Simulation summary

hybrid DFT (HSE06) gives F on O's site next to Sc on Hf's site in HfO2 [Pca21] (charge -1, spin 1/2, on the O site with 3 Hf at a mean 2.10 Å, about C1 symmetry, nucleus: Hf with 7 O at 2.06 to 2.25 Å, 3.44 Å from the atom with the most spin) (remark: hardly checked against measurements for such a metal; this charge is never the stable one; the electron may be partly the host's own; the orbital term is left out, and may be large; the isotropic part lacks core polarization) an isotropic ¹⁷⁷Hf hyperfine coupling a of -9.39 MHz and an axial ¹⁷⁷Hf hyperfine coupling b (A∥ = a + 2b) of 1.83 MHz.